Simulation summary

We ran r²SCAN on a Hᵢ-N_{C} pair in diamond (carbon) (charge 0, C3v symmetry, atom: the defect's H, with 1 C and 1 N as neighbours) and found that its on-site force constant (stiffest axis, with all other atoms held) is 39.6 eV/Å², its on-site force constant (middle axis, with all other atoms held) is 6.70 eV/Å², its on-site force constant (softest axis, with all other atoms held) is 6.67 eV/Å² and its harmonic zero-point energy with H less that with D is 106 meV. We ran r²SCAN on a Si_{Hf}-Ca_{Hf} pair in monoclinic hafnia (charge -2, C1 symmetry, atom: the defect's Si, with 4 O as neighbours) (remark: the structure may be metastable in r2SCAN) and found that its on-site force constant (stiffest axis, with all other atoms held) is 41.8 eV/Å², its on-site force constant (middle axis, with all other atoms held) is 37.3 eV/Å² and its on-site force constant (softest axis, with all other atoms held) is 30.6 eV/Å². When a Hᵢ-Ge_{Ga} pair in monoclinic gallium(III) oxide (charge 0, at a 4-fold site of Ga, C1 symmetry, atom: the defect's H, with 1 Ge and 1 Ga as neighbours) is calculated with r²SCAN, the on-site force constant (stiffest axis, with all other atoms held) is 14.7 eV/Å², the on-site force constant (middle axis, with all other atoms held) is 6.80 eV/Å², the on-site force constant (softest axis, with all other atoms held) is 4.37 eV/Å² and the harmonic zero-point energy with H less that with D is 79 meV. When a P_{Si}-C_{N} pair in beta-silicon nitride (charge 0, C1 symmetry, atom: the defect's P, with 1 C and 3 N as neighbours) is calculated with r²SCAN, the on-site force constant (stiffest axis, with all other atoms held) is 52.0 eV/Å², the on-site force constant (middle axis, with all other atoms held) is 39.6 eV/Å² and the on-site force constant (softest axis, with all other atoms held) is 34.4 eV/Å². When a Hᵢ-F_{O} pair in α-aluminum oxide (charge -2, C1 symmetry, atom: the defect's H, with 2 Al as neighbours) is calculated with r²SCAN, the on-site force constant (stiffest axis, with all other atoms held) is 23.2 eV/Å², the on-site force constant (middle axis, with all other atoms held) is 6.62 eV/Å², the on-site force constant (softest axis, with all other atoms held) is 3.16 eV/Å² and the harmonic zero-point energy with H less that with D is 85 meV. We ran r²SCAN on a Cᵢ-Cᵢ pair in 4H-silicon carbide (4H polytype, charge 0, Cs symmetry, atom: one of the defect's two C, with 2 C and 1 Si as neighbours) and found that its on-site force constant (stiffest axis, with all other atoms held) is 79.5 eV/Å², its on-site force constant (middle axis, with all other atoms held) is 49.6 eV/Å² and its on-site force constant (softest axis, with all other atoms held) is 9.56 eV/Å². When N_{Si} in zinc blende Si₀.₅Ge₀.₅ (an ordered alloy, charge +1, Td symmetry, atom: the defect's N, with 4 Ge as neighbours) is calculated with r²SCAN, the on-site force constant (stiffest axis, with all other atoms held) is 8.11 eV/Å², the on-site force constant (middle axis, with all other atoms held) is 8.09 eV/Å² and the on-site force constant (softest axis, with all other atoms held) is 8.06 eV/Å². We ran r²SCAN on a v_{Si}-F_{O} pair in α-quartz silicon dioxide (charge 0, C1 symmetry, atom: the defect's O, with 1 O and 1 Si as neighbours) and found that its on-site force constant (stiffest axis, with all other atoms held) is 30.6 eV/Å², its on-site force constant (middle axis, with all other atoms held) is 19.8 eV/Å² and its on-site force constant (softest axis, with all other atoms held) is 4.53 eV/Å². We ran r²SCAN on a Hᵢ-Li_{Ga} pair in hexagonal gallium(III) nitride (charge -1, C3v symmetry, atom: the defect's H, with 1 N and 1 Li as neighbours) and found that its on-site force constant (stiffest axis, with all other atoms held) is 44.3 eV/Å², its on-site force constant (middle axis, with all other atoms held) is 2.12 eV/Å², its on-site force constant (softest axis, with all other atoms held) is 2.10 eV/Å² and its harmonic zero-point energy with H less that with D is 87 meV. We ran r²SCAN on N on O's site next to interstitial H in InGaZnO4 (P2/m) (Ga and Zn ordered in rows, charge 0, Cs symmetry, atom: the defect's N, with 1 H, 2 Ga and 1 Zn as neighbours) and found that its on-site force constant (stiffest axis, with all other atoms held) is 46.1 eV/Å², its on-site force constant (middle axis, with all other atoms held) is 23.0 eV/Å² and its on-site force constant (softest axis, with all other atoms held) is 17.2 eV/Å². We ran r²SCAN on a Hᵢ-Si_{B} pair in h-boron nitride (at the measured lattice, charge 0, C3v symmetry, atom: the defect's H, with 1 Si as neighbours) and found that its on-site force constant (stiffest axis, with all other atoms held) is 23.2 eV/Å², its on-site force constant (middle axis, with all other atoms held) is 2.31 eV/Å², its on-site force constant (softest axis, with all other atoms held) is 2.29 eV/Å² and its harmonic zero-point energy with H less that with D is 72 meV. We ran r²SCAN on a Ga_{Si}-C_{Si} pair in diamond cubic silicon (Fd3̄m, cubic) (charge -1, C3v symmetry, atom: the defect's C, with 3 Si and 1 Ga as neighbours) and found that its on-site force constant (stiffest axis, with all other atoms held) is 15.7 eV/Å², its on-site force constant (middle axis, with all other atoms held) is 15.4 eV/Å² and its on-site force constant (softest axis, with all other atoms held) is 11.2 eV/Å².